Simulation summary

tetragonal P42/nmc ZrO₂ with Be substituting 3.12% of the cation sites and charge-compensating vacancies on 1.56% of the O sites, epitaxially strained to the (001) plane of the polar phase at 0% biaxial strain, in its own lowest-energy orientation, single Zr₃₁BeO₆₃ SQS / HSE06 on r2SCAN+rVV10 geometries (remark: not checked against measurements) / E_HOMO − E_HOMO(polar Pca2_1 film), anion-aligned -0.11 eV / conduction-band-minimum shift from the polar Pca21 film's value, anion-aligned 0.31 eV